Calculated properties

According to VASP (PBEsol with hybrid band edges), zinc-doped GaAs containing 42 mol% GaP, with a dopant concentration of 10^19.3 cm⁻³, after growth in 10^−1 bar of hydrogen at 1000 °C and anion share 0.6 followed by annealing at 475 °C has a log10 of the p-type carrier density in 1/cm³ of 19.29, an acceptor depth of 0.0319 eV and a dopant supersaturation of -0.383 eV.
According to r²SCAN, orthorhombic TiCoGe in Pnma has a highest magnetic moment on any atom of 0.91 μB, a magnetic polarization J of 0.24 T, an abs(P(EF)) of 7 % and a ferromagnetic stabilization energy relative to the lowest competing magnetic order of 6 meV per magnetic atom.